Calculations on Au2CuSn3 (C2/m) (+1% biaxial strain in the (001) plane) with LDA yield an electronic DOS in a window of about ±0.4 eV centered on the Fermi energy of 0.389 states/eV per atom.
Calculations on monoclinic PdNi5Al6 (C2/m, #12) ((010) biaxial strain, ε_∥ = +1.5%, ε_⊥ = 0) with SCAN yield an electronic DOS in a window of about ±0.4 eV centered on the Fermi energy of 0.408 states/eV per atom.
Calculations on TiWMo2Se6Te2 (Cm) with optB88-vdW yield an electronic DOS in a window of about ±0.4 eV centered on the Fermi energy of 0.354 states/eV per atom.
Calculations on monoclinic Pd2Se3S (P21, #4) ((001)-plane biaxial strain: -1%) with rev-vdW-DF2 yield an electronic DOS in a window of about ±0.4 eV centered on the Fermi energy of 0.166 states/eV per atom, a strain energy E_s of 1.099 meV per atom and an average in-plane stress (σ_xx + σ_yy)/2 (tensile > 0) of -0.986 GPa.
Calculations on orthorhombic cobalt monoselenide (Cmcm, #63) ((001)-plane biaxial strain: -2%) with RPBE yield an electronic DOS in a window of about ±0.4 eV centered on the Fermi energy of 0.948 states/eV per atom.
With r2SCAN+rVV10, we obtain for spinel CuTi2S4 ((001)-plane biaxial strain: +2%) (remark: doubtful) an electronic DOS in a window of about ±0.4 eV centered on the Fermi energy of 0.466 states/eV per atom.
Calculations on trigonal Ga2AlN2As (P3m1, #156) (constrained to the Ga2AlN2P lattice) with r2SCAN+D3(BJ) yield an electronic DOS in a window of about ±0.4 eV centered on the Fermi energy of 0.088 states/eV per atom.
Calculations on monoclinic Pt5Ni3Si8 (Pm, #6) (under an applied pressure of 4.5 GPa) with r2SCAN yield an electronic DOS in a window of about ±0.4 eV centered on the Fermi energy of 0.259 states/eV per atom.